Calculated properties

According to RPBE//r²SCAN+rVV10, the reaction GeH4(g) → GeH3* + H* (dissociative adsorption) at the two atoms of one dimer (bare Si and bare Si) on clean Si(001)-2×1, calculated in a cell of four dimers (1.18 nm² cell) (remark: r2SCAN+rVV10 missed its lab check on barriers) has an activation energy from the adsorbed state of 0.21 eV, an energy of the transition state above the separated reactants of 0.30 eV, a reverse activation energy of 2.08 eV and an overall energy barrier (largest rise from any state to a later one) of 0.30 eV. At the RPBE//r²SCAN+rVV10 level, the etch step (*O)3Si(OH) + HCl(g) → (*O)2SiCl(OH) + *OH (HCl breaking the Si-O back bond) on a-SiO2 with a free-OH surface coverage of 1.4 groups/nm² (Si site, reactant r(Si-O) = 1.62, 1.64, 1.64, 1.66 Å, rupture of the 1.66 Å bond, A_cell = 1.45 nm²) (remark: r2SCAN+rVV10 missed its lab check on barriers; one patch of a glass that a learned potential made; one site of one small amorphous model; other bonds change too; the surface is metastable, as it has a lower form) shows an activation energy from the adsorbed state of 1.04 eV, a ΔE_TS vs. isolated reactants of 1.17 eV, a reverse activation energy of 2.14 eV and an overall energy barrier (largest rise from any state to a later one) of 1.17 eV.